Computed values

[HSE06 hybrid DFT] orthorhombic Pt4ScCa2Si3 (space group #21), neutral vacancy on the Si sublattice (5-fold site), 30-atom cell, μi = μi(pure element) (remark: doubtful: it includes the strain energy of another functional's geometry): formation energy = 1.9 eV
[SevenNet-0 (machine-learned potential)] hexagonal InTi4C2P (space group #187), Ta substituting for Ti (site 2 of 2), substitution level 1/16: substitution energy = 0.4 eV
[vdW-DF-cx] tetragonal MoCs2Cl4Br2 (space group #139), K substituting for Cs, substitution level 1/8: net spin moment of the cell = 8 μB, largest spin moment on one atom = 1.599 μB
[PET-OMat-S (machine-learned potential)] triclinic CuPd2CaSrGe3 (space group #1): shear modulus (Hill average) = 25.95 GPa, Young's modulus (Hill average) = 68.79 GPa, highest zone-centre vibration of the computed cell = 230.0 cm⁻¹, energy of mixing from Ca2Pd2CuGe3 and Sr2Pd2CuGe3 in the Amm2 structure = 3.960 meV/atom, Poisson's ratio (Hill average) = 0.325, longitudinal speed of sound in a polycrystal = 4.005 km/s
[r²SCAN+rVV10+SOC] orthorhombic ordered PbS0.25Se0.5Te0.25 (space group #65), As substituting for Se, substitution level 1/8 (remark: doubtful: it includes the strain energy of another functional's geometry): substitution energy = 1.6 eV
[HSE12] AlGa2Au3, (001)-oriented film, t_film ≈ 10 Å, surface ∥ parent {001}_tet, Pt replacing the outermost Au: density of states within about 0.2 eV of the Fermi level = 0.260 states/eV per atom
[DD-r²SCANH] monoclinic ordered Rb0.5K1.5CuAs (space group #6): calculated widest gap near the Fermi level = 2.275 eV, calculated gap between filled and empty levels = 2.275 eV
[rSCAN] monoclinic ordered WS1.5Se0.5 (space group #11), 2D sheet, number of layers: 2: electron affinity = 3.7 eV
[HSE06 hybrid DFT] monoclinic Ag2Pd3Pt(100) surface (space group #11), thickness t = 7.9 Å: density of states within about 0.2 eV of the Fermi level = 0.499 states/eV per atom
[HSE06 hybrid DFT] trigonal ordered Mg0.5Cd0.25Hg0.25Te(11-20) surface (space group #156), thickness t = 9.2 Å: calculated band gap = 2.4 eV
[r2SCAN meta-GGA] rhombohedral GaAg2Ca4(10-11) surface (space group #166), thickness t = 8.8 Å: surface energy = 0.7 J/m²
[SevenNet-0 (machine-learned potential)] Cs2RuF2IBr3 (space group Fmm2) (remark: doubtful: it relaxed to a cell whose proportions differ from the given one's by over 8%): formation energy = -1.4 eV per atom
[DFT (PBEsol)] orthorhombic ScYSb2(010) surface (space group #59), thickness t = 12.0 Å: work function = 4.2 eV
[PET-OMat-S (machine-learned potential)] monoclinic PtNiFe6B8 (space group #5): formation energy = -0.3 eV per atom
[r²SCAN+D3(BJ)] triclinic ordered NbWS3.5Se0.5 (space group #1), neutral Se on the W site (next to 5 S and 1 Se), 24-atom host supercell: mean outward shift of the defect site's first shell of neighbours = 0.146 Å, largest shift of a host atom = 0.307 Å
[r2SCAN meta-GGA] Sc4CoPd2Zn (space group R-3m): formation energy = -0.6 eV per atom
[r²SCAN+D3(BJ)-ATM+SOC] MoPt2Si2Ge (space group Pmc21), (110) surface, 9.8 Å film: work function = 4.8 eV
[r2SCAN meta-GGA] monoclinic ordered Ge0.5Si3Sn0.5C3 (space group #8): lattice constant a = 14.31 Å, lattice constant b = 3.217 Å, lattice constant c = 8.041 Å
[r2SCAN meta-GGA] monoclinic Cu7Au5 (space group #12), neutral vacancy on the Cu sublattice (site 1 of 4), 36-atom host supercell: mean outward shift of the defect site's first shell of neighbours = -0.032 Å, largest shift of a host atom = 0.154 Å
[optB86b-vdW] YAu2Ga2 (space group P4/nmm): calculated band gap = 0.0 eV
[HSEsol] Sr5S4Se (space group C2/m), (100) surface, 12.3 Å film: electron affinity = 2.3 eV
[r2SCAN meta-GGA] Sb2SSeTe, Sn substituting for Sb (site 4 of 6) in a sheet, substitution level 1/18 (remark: doubtful: the cells may differ in a second way, such as a distortion that only some of them made, so their differences needn't come from the stated change): substitution energy = -0.3 eV
[DFT (PBEsol)] hexagonal AlBaGe (space group #187), neutral Ge on the Al site, 24-atom cell, μi = μi(pure element): formation energy = -0.1 eV
[HSE06 hybrid DFT] cubic AlIrTcTa (space group #216) (remark: doubtful): calculated band gap = 0.3 eV
[LDA (VWN)] B2 VRu (space group Pm-3m), Ge substituting for V, 25% Ge: density of states within about 0.4 eV of the Fermi level = 1.446 states/eV per atom, spin polarisation near the Fermi level = 7.40 %, net spin moment of the cell = 0.503 μB, largest spin moment on one atom = 0.155 μB
[HSE06 hybrid DFT] orthorhombic InHg2CsSe4(100) surface (space group #23), thickness t = 13.7 Å: calculated smallest direct gap = 2.677 eV
[vdW-DF3-opt2] tetragonal Mg3Sr4 (space group #139): density of states within about 0.2 eV of the Fermi level = 0.903 states/eV per atom
[DFT (PBEsol)] Ag2HgSnSTe3 (space group Cm): volume = 30 Å³ per atom
[DFT (PBEsol)] tetragonal SnHgCu2Te4 (space group #121), Ti substituting for Hg, substitution level 1/4 (remark: doubtful): net spin moment of the cell = 0.445 μB, largest spin moment on one atom = 0.359 μB
[HSE06 hybrid DFT] tetragonal ordered In0.75Al0.25Sb (space group #121), Hg substituting for In (site 2 of 2), substitution level 1/12: substitution energy = 1.1 eV
[PET-OMat-S+D3(BJ) (machine-learned potential)] monoclinic ordered W0.5Mo0.5S1.5Te0.5 (space group #6), 2D sheet, number of layers: 2: cleavage energy = 0.5 J/m²
[vdW-DF2] trigonal GaRh3Sc2(10-10) surface (space group #164), thickness t = 7.6 Å: density of states within about 0.2 eV of the Fermi level = 0.576 states/eV per atom